Calculated properties

compound  symmetry  system  method  result
rhombohedral TlTi2SbO6  R3, rhombohedral  -  r²SCAN+rVV10  modulus of rigidity 27 GPa; E 66 GPa
hexagonal Ba4Al5Ge3  P-6m2, hexagonal  -  r2SCAN  theoretical bandgap 0.00 eV
monoclinic Rb2Na3(N3)5  C2/m, monoclinic  -  r2SCAN  net magnetization 0.00 μB per atom
tetragonal Zr2Mn4ZnN2  I4mm, tetragonal  substrate: MgO(001)  r²SCAN+rVV10  strain ε at the optimal simple lattice match with MgO(001) 6.8 %; misfit strain for the best symmetry-preserving match to MgO(001) 6.8 %; epitaxial strain on MgO(001) (best simple symmetry-preserving lattice match) 6.8 %; minimum coincidence cell area A_min on MgO(001) for misfit up to 2% 79 Å²